DFT results

crystal & space group & method & result & observed \\
\hline
Hg2CdF6 & #189 & r2SCAN+rVV10 & net spin moment 0.0 μB per atom & - \\
Mg6O5(OH)2 & #166 & r2SCAN+rVV10 & K_0 117 GPa & - \\
Mn2FeO4 & #227 & DFT (r2SCAN) & maximum magnetic moment on an individual atom 3.65 Bohr magnetons; magnetization 0.62 T; absolute spin polarisation at the Fermi level 100 %; energy of the lowest non-ferromagnetic order relative to the ferromagnetic state -302 meV per magnetic atom & Mn2FeO4 (spinel): saturation moment per atom 0.221 μB \\
Ag2CuPS4 & #31 & r2SCAN+rVV10 & D_calc 4.66 g/cm3; E_compound − E_competing phases 18 meV per atom; cohesive energy 3.57 eV/atom & - \\
Cs2HfHgPo4 & #121 & r2SCAN+rVV10 & V/N 40 Å³ per atom & - \\
Hg6O3Br & #2 & r2SCAN+D4 & D_calc 9.43 g/cm3 & - \\
K3NCl6 & #143 & DFT (r2SCAN) & net spin moment 0.0 μB per atom & - \\
V2FeB7 & #166 & DFT-PBE & maximum magnetic moment on an individual atom 1.41 Bohr magnetons; magnetization 0.00 T; absolute spin polarisation at the Fermi level 0.0 %; energy of the lowest non-ferromagnetic order relative to the ferromagnetic state -15 meV per magnetic atom & - \\
CdNi2O3 & #164 & r2SCAN+U & V/N 10 Å³ per atom & - \\
Cu3UO6 & #148 & r2SCAN+U & net spin moment 0.0 μB per atom & - \\
KLiO2 & #5 & DFT (r2SCAN) & ΔH_f -1.3 eV/atom & - \\
ThSbF & P4/nmm & DFT (r2SCAN) & D_calc 9.11 g/cm3; E_compound − E_competing phases 175 meV per atom; cohesive energy 5.42 eV/atom; total density of states (TDOS) at E_F 0.09 per eV per atom & - \\